DFT results

La5B3O13 (P63/m)
functional: HSE06 hybrid DFT
calculated band gap: 0.15 eV

orthorhombic FeNbMo2Se8 (Pmm2)
functional: r2SCAN meta-GGA
Curie temperature: 204 K
magnon bandwidth: 571 meV